The band of the bend of OH bonded to Si and Zr (one mode per cell) at the reacting site after the step O-SiMe3* + ZrCl4 → O-ZrCl3* + SiMe3Cl (earlier: SiMe3(NMe2) binds at O-H and loses NMe2 as HNMe2) on hydroxylated (101) face of α-cristobalite SiO2 with 4.9 OH nm⁻² present as single silanols (1.6 nm² surface cell) was studied in r²SCAN+rVV10 (remark: not checked against measurements; the product may have lower forms), where its surface-normal component of the infrared intensity per cell equals 140 km/mol.